Computed values

- Sr₂AcNbO₆ (space group P2₁/c): r²SCAN calculated direct band gap with SOC 3.78 eV
- Y2Co (space group C2/m): r²SCAN incompressibility 49 GPa
- KSrVF₆ (space group P3̄1c): r2SCAN+U shifted to the HSE06 gap threshold energy for direct absorption of 1 per micrometer 7.31 eV, calculated optical absorption onset relative to E_g 3.54 eV, threshold energy for direct absorption of 10 per micrometer 7.64 eV, linear absorption coefficient (direct transitions, 589 nm) 0.00 per μm, ideal solar cell efficiency for a 0.5 μm thick absorber with direct absorption only 0.0 %
- SrCaS₂ (space group P6₃/mmc): r2SCAN+rVV10 V_zz at the Sr nucleus -4.40 ×10²¹ V/m², asymmetry parameter η of the Sr EFG tensor 0.00, Sr NQCC (absolute value) 32.4 MHz, highest nuclear quadrupole resonance frequency of strontium 5.41 MHz, V_zz at the Ca nucleus 0.24 ×10²¹ V/m², asymmetry parameter η of the Ca EFG tensor 0.00
- C₄H₆ON₂S₂ (space group P1̄): r2SCAN+rVV10 shifted to the HSE06 gap long-wavelength index of refraction 1.84, high-frequency dielectric constant 3.38, n(589 nm) 1.90, birefringence Δn at long wavelengths 0.492, birefringence (λ = 589 nm) 0.581, Abbe value 17
- Cd₂Mn₃O₈ (space group C2/m): r2SCAN+U Curie point 47 K, magnetic transition temperature from mean-field theory (MFT) 96 K, Weiss constant θ 94 K, energy span of the magnon dispersion 28 meV, spin-wave stiffness constant D 14 meV Å², A_exch 0.35 pJ/m
- Ca₂Pd₃Ga₄Ge (space group P4̄m2): r²SCAN V_zz at the Ca nucleus 1.58 ×10²¹ V/m², asymmetry parameter η of the Ca EFG tensor 0.40, Ca NQCC (absolute value) 1.55 MHz, highest nuclear quadrupole resonance frequency of calcium 0.328 MHz, V_zz at the Ge nucleus -7.15 ×10²¹ V/m², asymmetry parameter η of the Ge EFG tensor 0.00
- LiYb₄AuO₈ (space group Cmmm): r2SCAN shifted to the HSE06 gap refractive index at 589 nm for light polarized along a 2.12, refractive index along the b axis at 589 nm 1.98, n_c(589 nm) 2.12
- La2NiPdGe2 (space group P-6m2): r²SCAN average atomic basin volume of lanthanum from Bader analysis 22.5 Å^3, average atomic basin volume of nickel from Bader analysis 18.5 Å^3, average atomic basin volume of palladium from Bader analysis 23.0 Å^3, average atomic basin volume of germanium from Bader analysis 23.6 Å^3
- Rb2HfBr4Cl2 (space group C2/m): r2SCAN+rVV10 shifted to the HSE06 gap long-wavelength index of refraction 1.84, high-frequency dielectric constant 3.38, n(589 nm) 1.88, birefringence Δn at long wavelengths 0.040, birefringence (λ = 589 nm) 0.048, Abbe value 25
- Sr₂LaIn (space group P4mm): r²SCAN unscreened Drude plasma energy 2.37 eV, lowest principal unscreened plasma frequency 1.30 eV, first (lowest) plasmon energy 9.30 eV, negative of the ratio of the real to the imaginary part of the permittivity at 633 nm 0.58, opaque-surface solar absorptance α_sol 42 %, visible transmittance T_vis at a film thickness of 10 nm 40 %
- LaMnPoO₆ (space group C2/c): r2SCAN+U total magnetic moment per atom 0.0 μ_B/atom